compound & case & functional & remark & ΔE_bulk of the parent phase relative to the m-phase (P21/c) [meV per cation] \\
\hline
t-HfO₂ (001) slab in vacuum (P42/nmc, 6 cation layers) & each surface loses 1 O per 25 Å² cell and gains 2 Cl per O lost, hkl referred to a 3.6 × 3.6 × 5.2 Å cell & r²SCAN on r²SCAN+rVV10 geometries & not checked against measurements & 147.5 \\
a free-standing (100) film of 8 cation layers cut from tetragonal (P42/nmc) ZrO2 & indexed on a 3.6 × 3.6 × 5.2 Å cell, with 3 × (O replaced by 2 F) on each face per 37 Å² cell & LDA on r²SCAN+rVV10 geometries & not checked against measurements & 54.7 \\